Calculated properties

1. TiWO4 (Cmmm), +1.2% (001) biaxial strain: PBE longest distance from W to its first shell of neighbours 2.033 Å, strain normal to the (001) plane -0.962 %
2. W5GeSi2 (Ima2), -1.2% biaxial strain in the (100) plane: PBEsol longest distance from W to its first shell of neighbours 3.232 Å, strain normal to the (100) plane 1.161 %
3. Ti2WNiSi4 (Pm), +1.2% biaxial strain in the (001) plane: PBEsol longest distance from W to its first shell of neighbours 3.224 Å, strain normal to the (001) plane -1.484 %
4. ZrTaWSi6 (P2), uniaxial strain ε = +0.75% along [010]: PBEsol longest distance from W to its first shell of neighbours 2.814 Å, mean transverse strain -0.141 %
5. WNb2ReS8 (Pmm2), -3% biaxial strain in the (001) plane: r2SCAN+D3(BJ) longest distance from W to its first shell of neighbours 2.408 Å, strain normal to the (001) plane 0.914 %
6. NbW2Si6 (Fmmm), uniaxial strain ε = +1% along [001]: PBEsol longest distance from W to its first shell of neighbours 2.660 Å, mean transverse strain -0.122 %
7. WMoO4 (Cmmm), +1.5% uniaxial strain along [010]: PBE longest distance from W to its first shell of neighbours 2.053 Å, mean transverse strain -0.208 %
8. ZnCd2WN4 (Pc), +1.5% (001) biaxial strain: r2SCAN longest distance from W to its first shell of neighbours 1.893 Å, strain normal to the (001) plane -1.547 %
9. Td-WTe2, uniaxial strain ε = +2% along [010]: r2SCAN+D3(BJ) longest distance from W to its first shell of neighbours 2.875 Å, mean transverse strain -0.582 %
10. Ta4NbWCN5 (Pm), uniaxial strain ε = +1.5% along [010]: PBE longest distance from W to its first shell of neighbours 2.023 Å, mean transverse strain -0.301 %
11. Hf3W3C5 (Cm), +0.5% (001) biaxial strain: r2SCAN longest distance from W to its first shell of neighbours 2.245 Å, strain normal to the (001) plane -0.331 %
12. WMo4C5 (Amm2), +1.6% (001) biaxial strain: PBEsol longest distance from W to its first shell of neighbours 2.201 Å, strain normal to the (001) plane -0.943 %
13. W2Mo2SSe7 (Cm), -1.5% (100) biaxial strain: PBE+D3(BJ) longest distance from W to its first shell of neighbours 2.531 Å, strain normal to the (100) plane 0.598 %
14. WTiGe2 (Pmm2), uniaxial strain ε = -1.5% along [001]: r2SCAN longest distance from W to its first shell of neighbours 3.144 Å, mean transverse strain 0.457 %
15. WMo5N6 (C2/m), uniaxial strain ε = +3% along [001]: PBEsol longest distance from W to its first shell of neighbours 2.171 Å, mean transverse strain -0.763 %
16. WMo2 (Fmmm), uniaxial strain ε = -2% along [001]: PBEsol longest distance from W to its first shell of neighbours 2.738 Å, mean transverse strain 0.652 %
17. Ta2W (Fmmm): PBEsol longest distance from W to its first shell of neighbours 2.813 Å
18. W2TiMoSe8 (Pmm2), -1% biaxial strain in the (010) plane: r2SCAN+D3(BJ) longest distance from W to its first shell of neighbours 2.528 Å, strain normal to the (010) plane 0.438 %
19. W5GeSi9 (Imm2), uniaxial strain ε = -1.2% along [010]: PBEsol longest distance from W to its first shell of neighbours 2.680 Å, mean transverse strain 0.247 %
20. Mo3WS8 (Imm2), uniaxial strain ε = +1.5% along [100]: PBE+D3(BJ) longest distance from W to its first shell of neighbours 2.412 Å, mean transverse strain -0.270 %
21. NbW (Cmmm), -1.5% uniaxial strain along [010]: PBEsol longest distance from W to its first shell of neighbours 2.798 Å, mean transverse strain 0.575 %
22. WP2 (Cmc21): LDA longest distance from W to its first shell of neighbours 2.472 Å
23. W3Ge2Si4 (Fmm2): PBEsol longest distance from W to its first shell of neighbours 2.704 Å
24. W4MoN5 (Cm), uniaxial strain ε = +1% along [100]: PBE longest distance from W to its first shell of neighbours 2.238 Å, mean transverse strain -0.337 %